DFT results

With HSE06, we obtain for Y on Al's site next to a vacancy of N in wurtzite AlN in P63mc (charge -1, spin 1, about Cs symmetry, nucleus: N with 4 Al at 1.91 to 1.95 Å and 1 Y at 2.89 Å, 2.89 Å from the atom with the most spin) (remark: the ground state is unsure) a principal ¹⁴N hyperfine value (smallest in size) of 9.42 MHz, a principal ¹⁴N hyperfine value (middle in size) of 9.82 MHz, a principal ¹⁴N hyperfine value (largest in size) of 12.3 MHz and a core-polarization part of the isotropic ¹⁴N hyperfine coupling of -0.84 MHz.